Simulation summary

InGaBi2 (Pmm2) / PBEsol+D3(BJ) (remark: doubtful: it includes the strain energy of another functional's geometry) / formation energy per atom 0.04 eV atom⁻¹
Mg2N2Zr (P-3m1, No. 164), -3% uniaxial strain along [0001] / DFT (r2SCAN) / lowest optical phonon frequency at Γ (imaginary shown as negative) 174.0 cm-1
N4WZr3 (Pmm2, No. 25) / vdW-DF-C09 / mean atomic volume 11.3 Å³/atom
La2O2Se (P-3m1), at 0.5 GPa / DFT (r2SCAN) (remark: without LO-TO splitting) / ω_max(Γ) 392 cm-1
Cd2HgSSe2 (P3m1, No. 156) / SevenNet-0 (machine-learned potential) / formation energy per atom -0.48 eV atom⁻¹
GeTiV (Pmmn, No. 59) / DFT-PBEsol / mean atomic volume 14.6 Å³/atom
CMg2NV4 (P-3m1, No. 164) / hybrid DFT (HSE06) / calculated bandgap energy 0.00 eV
Mg2O3Zn (P4/nmm, No. 129), +3% uniaxial strain along [100] / rigid-ion Morse (force field) / mean atomic volume 9.5 Å³/atom